DFT results

Calculations on an O atom (in a molecule with no bond to the surface; bonded to H and C; accepting an H bond from O, donating an H bond to O) of intact adsorbed MeOH on trimethylsilylated α-cristobalite SiO2(101) (2.4 OSiMe3/nm², 2.4 OH/nm²) (surface coverage 0.61 nm⁻²) with PBEsol ΔSCF on r2SCAN+rVV10 geometries (remark: its lab check passed, but had no case like this; one of several forms of this termination) yield a core-level O 1s binding energy (from the vacuum level of the adsorbate-free surface, calibrated to one measured line) of 537.83 eV and a core-level O 1s binding-energy shift (relative to the substrate's own line) of 0.61 eV.